Simulation summary

Task: estimate the r²SCAN on HSE06 geometries result for Si substituting for Ga adjacent to a H interstitial defect (Si(Ga)–H(i)) in zinc-blende GaAs in F-43m (charge +1, spin 1/2, about C3v symmetry, nucleus: Ga with 4 As at 2.44 to 2.46 Å, 5.88 Å from the atom with the most spin, mean of 3 alike) (remark: this charge is never the stable one).
Answer: N↑ − N↓ in the atom's Voronoi cell 0.013 electrons

Q: What does HSE06 give for F substituting for C adjacent to Ti substituting for Si (F(C)–Ti(Si)) in 4H-SiC (4H polytype, charge 0, spin 1/2, on the hexagonal site of Si and the quasi-cubic site of C, about Cs symmetry, nucleus: F with 1 Si at 1.62 Å and 1 Ti at 2.02 Å, part of the defect, 2.02 Å from the atom with the most spin)?
A: The N↑ − N↓ in the atom's Voronoi cell is 0.059 electrons and the p-orbital spin population in the atom's PAW sphere is 0.026 electrons.

Q: What does DD-PBE0 on HSE06 geometries give for Hf substituting for Al adjacent to Hf substituting for Al (Hf(Al)–Hf(Al)) in w-AlN (charge -1, spin 1/2, about Cs symmetry, nucleus: Al with 4 N at 1.85 to 1.91 Å, 3.34 Å from the atom with the most spin, mean of 2 alike)?
A: The N↑ − N↓ in the atom's Voronoi cell is 0.003 electrons.

Q: What does HSE06 give for In on Hf's site next to Nb on Hf's site in monoclinic HfO2 in P21/c (charge +1, spin 1/2, about C1 symmetry, nucleus: Hf with 7 O at 2.04 to 2.20 Å, 2.14 Å from the atom with the most spin)?
A: The N↑ − N↓ in the atom's Voronoi cell is -0.013 electrons, the PAW-sphere s spin population of the atom is -0.001 electrons, the p-orbital spin population in the atom's PAW sphere is -0.001 electrons and the Nd↑ − Nd↓ in the atom's PAW sphere is -0.014 electrons.

Task: estimate the DD-PBE0 on HSE06 geometries result for Ga on Sn's site next to interstitial H in rutile SnO2 in P42/mnm (charge +1, spin 1/2, about C1 symmetry, nucleus: Sn with 6 O at 2.03 to 2.22 Å, 4.9 Å from the atom with the most spin).
Answer: N↑ − N↓ in the atom's Voronoi cell 0.000 electrons

Q: What does PBEsol on HSE06 geometries give for F substituting for O adjacent to a F interstitial defect (F(O)–F(i)) in m-ZrO2 (charge -1, spin 1/2, on the O site with 3 Zr at a mean 2.09 Å, about C1 symmetry, nucleus: Zr with 6 O at 2.13 to 2.30 Å and 2 F at 2.31 to 2.52 Å, with the most spin)?
A: The N↑ − N↓ in the atom's Voronoi cell is 0.353 electrons.

Task: estimate the PBEsol on HSE06 geometries result for Ta substituting for Ga (Ta(Ga)) in zinc-blende GaP in F-43m (charge 0, spin 1, about Td symmetry, nucleus: Ga with 4 P at 2.35 to 2.37 Å, 3.89 Å from the atom with the most spin, mean of 12 alike).
Answer: N↑ − N↓ in the atom's Voronoi cell 0.025 electrons

Q: What does PBEsol on HSE06 geometries give for La substituting for Zr adjacent to a H interstitial defect (La(Zr)–H(i)) in ordered Hf0.5Zr0.5O2 in Pc (polar orthorhombic phase, Hf and Zr in alternate (001) planes, charge -1, spin 1/2, about C1 symmetry, nucleus: Zr with 7 O at 2.12 to 2.38 Å and 1 H at 2.43 Å, with the most spin) (remark: this charge is never the stable one)?
A: The N↑ − N↓ in the atom's Voronoi cell is 0.334 electrons.

Task: estimate the HSE06 result for Te on a lattice site adjacent to Te on a lattice site (Te(Si)–Te(Si)) in c-Si (charge +1, spin 1/2, about C3v symmetry, nucleus: Te with 3 Si at 2.56 to 2.57 Å, part of the defect, 2.56 Å from the atom with the most spin) (remark: probably depends on the cell's size).
Answer: N↑ − N↓ in the atom's Voronoi cell 0.027 electrons, PAW-sphere s spin population of the atom 0.025 electrons, p-orbital spin population in the atom's PAW sphere -0.003 electrons and Nd↑ − Nd↓ in the atom's PAW sphere 0.005 electrons

Task: estimate the r²SCAN on HSE06 geometries result for a C interstitial defect (C(i)) in β-Ga2O3 (charge +1, spin 1/2, about C1 symmetry, nucleus: O with 1 C at 1.40 Å and 2 Ga at 1.93 to 2.10 Å, 1.4 Å from the atom with the most spin) (remark: this charge is never the stable one).
Answer: N↑ − N↓ in the atom's Voronoi cell 0.077 electrons

Q: What does HSE06 give for Mn on a lattice site (Mn(Ge)) in diamond-cubic Ge in Fd-3m (at the measured lattice, charge -1, spin 2, about Cs symmetry, nucleus: Ge with 3 Ge at 2.43 to 2.44 Å and 1 Mn at 2.46 Å, 2.46 Å from the atom with the most spin)?
A: The N↑ − N↓ in the atom's Voronoi cell is -0.014 electrons, the PAW-sphere s spin population of the atom is -0.005 electrons, the p-orbital spin population in the atom's PAW sphere is -0.036 electrons and the Nd↑ − Nd↓ in the atom's PAW sphere is 0.007 electrons.

Task: estimate the PBEsol on HSE06 geometries result for Cl substituting for O adjacent to Y substituting for Al (Cl(O)–Y(Al)) in corundum (Al2O3) (charge +2, spin 1/2, about C1 symmetry, nucleus: Y with 9 O at 2.07 to 3.01 Å and 1 Cl at 2.55 Å, part of the defect, 4.1 Å from the atom with the most spin).
Answer: N↑ − N↓ in the atom's Voronoi cell 0.012 electrons